{"formula": "RuCo₄Sc₅", "sg": "P4/mmm", "xc": "DFT-r2SCAN", "states at the Fermi level per eV per atom of its element (Sc 3d)": 0.25, "states at the Fermi level per eV per atom of its element (Co 3d)": 0.17, "states at the Fermi level per eV per atom of its element (Ru 4d)": 0.22}
{"formula": "YScCu4", "sg": "F-43m", "xc": "DFT-r2SCAN", "states at the Fermi level per eV per atom of its element (Y 4d)": 1.24, "states at the Fermi level per eV per atom of its element (Sc 3d)": 1.45, "states at the Fermi level per eV per atom of its element (Cu 3d)": 0.18}
{"formula": "MnEuO₃", "sg": "Pnma", "xc": "r²SCAN+U", "states at the Fermi level per eV per atom of its element (Eu 5d)": 0.027, "states at the Fermi level per eV per atom of its element (Eu 4f)": 3.70, "states at the Fermi level per eV per atom of its element (Mn 3d)": 0.26, "states at the Fermi level per eV per atom of its element (O 2p)": 0.15}
{"formula": "GaZrSc₂", "sg": "P4/mmm", "xc": "DFT-r2SCAN", "states at the Fermi level per eV per atom of its element (Sc 3d)": 0.88, "states at the Fermi level per eV per atom of its element (Zr 4d)": 1.02, "states at the Fermi level per eV per atom of its element (Ga 4s)": 0.017, "states at the Fermi level per eV per atom of its element (Ga 4p)": 0.24}
{"formula": "Sc₂SbS", "sg": "Pnma", "xc": "DFT-r2SCAN", "states at the Fermi level per eV per atom of its element (Sc 3d)": 0.62, "states at the Fermi level per eV per atom of its element (Sb 5s)": 0.001, "states at the Fermi level per eV per atom of its element (Sb 5p)": 0.053, "states at the Fermi level per eV per atom of its element (S 3p)": 0.031}
{"formula": "La2Cu3AlGe4", "sg": "P-4m2", "xc": "DFT-r2SCAN", "states at the Fermi level per eV per atom of its element (La 5d)": 0.20, "states at the Fermi level per eV per atom of its element (La 4f)": 0.055, "states at the Fermi level per eV per atom of its element (Cu 3d)": 0.069, "states at the Fermi level per eV per atom of its element (Al 3p)": 0.041, "states at the Fermi level per eV per atom of its element (Ge 4s)": 0.021, "states at the Fermi level per eV per atom of its element (Ge 4p)": 0.18}
{"formula": "Ni₄MnV", "sg": "C2/m", "xc": "DFT-r2SCAN", "states at the Fermi level per eV per atom of its element (V 3d)": 1.02, "states at the Fermi level per eV per atom of its element (Mn 3d)": 0.55, "states at the Fermi level per eV per atom of its element (Ni 3d)": 0.67}
{"formula": "Al₅NiLa", "sg": "P4/mmm", "xc": "DFT-r2SCAN", "states at the Fermi level per eV per atom of its element (La 5d)": 0.47, "states at the Fermi level per eV per atom of its element (La 4f)": 0.14, "states at the Fermi level per eV per atom of its element (Ni 3d)": 0.31, "states at the Fermi level per eV per atom of its element (Al 3p)": 0.25}
{"formula": "Mn2Fe4Al2C", "sg": "P4/mmm", "xc": "DFT-r2SCAN", "states at the Fermi level per eV per atom of its element (Mn 3d)": 1.00, "states at the Fermi level per eV per atom of its element (Fe 3d)": 0.67, "states at the Fermi level per eV per atom of its element (Al 3p)": 0.21, "states at the Fermi level per eV per atom of its element (C 2p)": 0.32}
{"formula": "BiPd₂Mg", "sg": "Fm3̄m", "xc": "DFT-r2SCAN", "states at the Fermi level per eV per atom of its element (Pd 4d)": 0.19, "states at the Fermi level per eV per atom of its element (Bi 6s)": 0.087, "states at the Fermi level per eV per atom of its element (Bi 6p)": 0.47}
{"formula": "Zn2Ga2Sn", "sg": "I4/mmm", "xc": "DFT-r2SCAN", "states at the Fermi level per eV per atom of its element (Zn 3d)": 0.010, "states at the Fermi level per eV per atom of its element (Ga 4s)": 0.071, "states at the Fermi level per eV per atom of its element (Ga 4p)": 0.32, "states at the Fermi level per eV per atom of its element (Sn 5s)": 0.11, "states at the Fermi level per eV per atom of its element (Sn 5p)": 0.34}
{"formula": "Nb₅Ti₅Sb₆", "sg": "Amm2", "xc": "DFT-r2SCAN", "states at the Fermi level per eV per atom of its element (Ti 3d)": 0.77, "states at the Fermi level per eV per atom of its element (Nb 4d)": 0.82, "states at the Fermi level per eV per atom of its element (Sb 5s)": 0.011, "states at the Fermi level per eV per atom of its element (Sb 5p)": 0.078}
{"formula": "CuSnSbTe3", "sg": "P21/m", "xc": "r²SCAN+rVV10", "states at the Fermi level per eV per atom of its element (Cu 3d)": 0.20, "states at the Fermi level per eV per atom of its element (Sn 5s)": 0.017, "states at the Fermi level per eV per atom of its element (Sn 5p)": 0.36, "states at the Fermi level per eV per atom of its element (Sb 5s)": 0.010, "states at the Fermi level per eV per atom of its element (Sb 5p)": 0.36, "states at the Fermi level per eV per atom of its element (Te 5s)": 0.022}
{"formula": "Mg₅Sc₄La", "sg": "P4/mmm", "xc": "DFT-r2SCAN", "states at the Fermi level per eV per atom of its element (La 5d)": 1.58, "states at the Fermi level per eV per atom of its element (La 4f)": 0.13, "states at the Fermi level per eV per atom of its element (Sc 3d)": 1.32}
{"formula": "Sn₂Pd₇Ba₃", "sg": "R3̄m", "xc": "DFT-r2SCAN", "states at the Fermi level per eV per atom of its element (Ba 5d)": 0.33, "states at the Fermi level per eV per atom of its element (Pd 4d)": 0.20, "states at the Fermi level per eV per atom of its element (Sn 5s)": 0.075, "states at the Fermi level per eV per atom of its element (Sn 5p)": 0.44}
{"formula": "Pt₇Ca₂BaB₂", "sg": "R3̄m", "xc": "DFT-r2SCAN", "states at the Fermi level per eV per atom of its element (Ba 5d)": 0.17, "states at the Fermi level per eV per atom of its element (Ca 3d)": 0.18, "states at the Fermi level per eV per atom of its element (Pt 5d)": 0.14, "states at the Fermi level per eV per atom of its element (B 2p)": 0.25}
{"formula": "Zn₂Pd₆Ni", "sg": "P4₂/mnm", "xc": "DFT-r2SCAN", "states at the Fermi level per eV per atom of its element (Ni 3d)": 0.93, "states at the Fermi level per eV per atom of its element (Pd 4d)": 0.28, "states at the Fermi level per eV per atom of its element (Zn 3d)": 0.006}
{"formula": "Bi₆Sn₂Sr₅", "sg": "Pbam", "xc": "r²SCAN+rVV10", "states at the Fermi level per eV per atom of its element (Sr 4d)": 0.013, "states at the Fermi level per eV per atom of its element (Sn 5s)": 0.008, "states at the Fermi level per eV per atom of its element (Sn 5p)": 0.007, "states at the Fermi level per eV per atom of its element (Bi 6s)": 0.001, "states at the Fermi level per eV per atom of its element (Bi 6p)": 0.062}
{"formula": "Hf4RhZn", "sg": "P4/mmm", "xc": "DFT-r2SCAN", "states at the Fermi level per eV per atom of its element (Hf 5d)": 0.52, "states at the Fermi level per eV per atom of its element (Rh 4d)": 0.52, "states at the Fermi level per eV per atom of its element (Zn 3d)": 0.011}
{"formula": "GaPd₆Hf", "sg": "P4/mmm", "xc": "DFT-r2SCAN", "states at the Fermi level per eV per atom of its element (Hf 5d)": 0.20, "states at the Fermi level per eV per atom of its element (Pd 4d)": 0.28, "states at the Fermi level per eV per atom of its element (Ga 4s)": 0.022, "states at the Fermi level per eV per atom of its element (Ga 4p)": 0.11}
{"formula": "Co₆HfSi₄", "sg": "P6̄m2", "xc": "DFT-r2SCAN", "states at the Fermi level per eV per atom of its element (Hf 5d)": 0.31, "states at the Fermi level per eV per atom of its element (Co 3d)": 0.54, "states at the Fermi level per eV per atom of its element (Si 3p)": 0.12}
{"formula": "Zn₆IrZr₂", "sg": "P3̄m1", "xc": "DFT-r2SCAN", "states at the Fermi level per eV per atom of its element (Zr 4d)": 0.85, "states at the Fermi level per eV per atom of its element (Ir 5d)": 0.59, "states at the Fermi level per eV per atom of its element (Zn 3d)": 0.012}
{"formula": "In₅AgZr₆", "sg": "Cmmm", "xc": "DFT-r2SCAN", "states at the Fermi level per eV per atom of its element (Zr 4d)": 1.10, "states at the Fermi level per eV per atom of its element (Ag 4d)": 0.096, "states at the Fermi level per eV per atom of its element (In 5s)": 0.009, "states at the Fermi level per eV per atom of its element (In 5p)": 0.24}
{"formula": "EuCo9Si2", "sg": "I41/amd", "xc": "DFT-r2SCAN", "states at the Fermi level per eV per atom of its element (Eu 5d)": 0.42, "states at the Fermi level per eV per atom of its element (Eu 4f)": 1.34, "states at the Fermi level per eV per atom of its element (Co 3d)": 0.79, "states at the Fermi level per eV per atom of its element (Si 3p)": 0.36}